Calculated properties

Sc2MgPt9 [P4/mmm]
functional: r²SCAN
resistivity × MFP, worst axis: 13.0 ×10⁻¹⁶ Ω m²

ScNbCo4 [F-43m]
functional: r²SCAN
bulk modulus B: 171 GPa